MgSrCu2 in P63/mmc by LDA → volume 21.2 Å³ per atom
rhombohedral ordered Mg0.5Zn0.5GeO3 in R3 by LDA → volume 9.6 Å³ per atom
Zr2VSi2 in P4/mbm by PBEsol → volume 16.6 Å³ per atom
orthorhombic ordered PbSe0.6Te0.4 in Immm, pressurized to 4 GPa by r2SCAN+rVV10 → volume 28.9 Å³ per atom